First-principles data

1. Ga-Zn-O in the amorphous phase (Ga:Zn at. ratio 1:1), Zn atom (bonded to 4 O at 1.95 to 2.03 Å), defect-free, quenched sample 5: LAK on r2SCAN geometries (remark: such values missed their lab check; a learned potential made the glass) ⁶⁷Zn quadrupolar coupling constant C_Q 20.9 MHz
2. amorphous In-Ga-Zn oxide (In:Ga:Zn = 1:2:1), Zn atom (neighbours O at 1.92, 1.93 and 1.94 Å; H at 1.76 Å; nearest metal Zn at 3.12 Å; 1.76 Å from the defect) at an O vacancy holding two H (charge +2; as one H on metal and a hydroxyl; the missing O was bonded to 2 In, 1 Ga and 1 Zn; nearest metals Zn at 2.0 Å, In at 2.2 Å, In at 2.3 Å, Ga at 2.5 Å and In at 3.4 Å): LAK on r2SCAN geometries (remark: such values missed their lab check; a learned potential made the glass) ⁶⁷Zn quadrupolar coupling constant C_Q 18.6 MHz, asymmetry ηQ of the quadrupole coupling tensor 0.48